{"compound": "trigonal Sn3CGe2", "space_group": "#156", "method": "DFT-LDA", "bulk modulus K [GPa]": 70}
{"compound": "half-Heusler LuNiBi", "method": "PET-OMat-S+D3(BJ) (machine-learned potential)", "bulk modulus K [GPa]": 91}
{"compound": "cubic PbTiO3 (lead(II) titanate)", "space_group": "#221", "system": "on the lattice of PbZrO3", "method": "DFT (PBE)", "bulk modulus K [GPa]": 76, "expt.": "PbTiO3 (tetragonal perovskite, P4mm): bulk modulus 82.4 GPa (298 K, Birch-Murnaghan fit with K0' fixed at 4, high-pressure X-ray diffraction)"}
{"compound": "monoclinic PbSi3C2Ge2", "space_group": "#6", "method": "PET-OMat-S (machine-learned potential)", "bulk modulus K [GPa]": 66}
{"compound": "Sc6Cr2CN", "space_group": "Fm-3m", "method": "DFT (PBE)", "bulk modulus K [GPa]": 91}
{"compound": "AlAs", "space_group": "Pa-3", "method": "PET-OMAD-S (machine-learned potential)", "bulk modulus K [GPa]": 67, "expt.": "AlAs (F-43m): bulk modulus 78.1 GPa"}
{"compound": "tetragonal ordered PbS0.2Se0.8", "space_group": "#139", "method": "MACE-MPA-0 (machine-learned potential)", "bulk modulus K [GPa]": 44}
{"compound": "tetragonal V2ZnAl", "space_group": "#123", "method": "SevenNet-l3i5 (machine-learned potential)", "bulk modulus K [GPa]": 164}